compound, space group, theory, Debye temperature from elastic constants [K]
TiVCrMn, P4mm, PBEsol, 492.8
LiRhSe2, P-3m1, N12, 300.8
Al4ZrSiO10, Amm2, rigid-ion Morse (force field), 637.5
MgSnN2, I-42d, PBEsol, 471.3